With PBEsol on HSE06 geometries, we obtain for Bi on Y's site in cubic Y2O3 in Ia-3 (charge +1, spin 1/2, on the Y site with 6 O at a mean 2.28 Å, about S6 symmetry, nucleus: Y with 6 O at 2.28 to 2.30 Å, 5.31 Å from the atom with the most spin, mean of 6 alike) (remark: this charge is never the stable one; the isotropic part lacks core polarization) an isotropic HFCC of ⁸⁹Y of -1.30 MHz and an anisotropic ⁸⁹Y hyperfine parameter b (A∥ = a + 2b) of -0.08 MHz.